VFe2 in I4/mmm | DFT (r2SCAN) | states at the Fermi level per eV per atom of its element (V 3d) 0.39 | states at the Fermi level per eV per atom of its element (Fe 3d) 0.29
Bi3IrO7 in Cmcm | DFT (r2SCAN) | states at the Fermi level 0.26 per eV per atom